Computed values

1. AlSb, (110) film, about 9 Å thick, with As for the outermost Sb: PBEsol theoretical smallest valence-to-conduction band gap at the same k-point 0.906 eV
2. Cd₂SSe(100) slab (P4/nmm, No. 129), 4.0 Å thick: r2SCAN theoretical smallest valence-to-conduction band gap at the same k-point 1.215 eV